{"formula": "In3Ga3AlSb7", "sg": "Cm", "case": "neutral In-on-Ga antisite (site 2 of 3), 42-atom cell, from the pure elements", "xc": "r2SCAN+D3(BJ)", "formation enthalpy [eV]": -0.06}
{"formula": "hexagonal Rh₆In₃B₂Sn₂", "sg": "P-62m", "case": "neutral indium on the tin site, 26-atom supercell", "xc": "PBEsol+DMFT", "maximum dynamically screened moment of a d shell in the paramagnetic state [μB]": 0.029, "max. d-shell μ_inst [μB]": 1.192}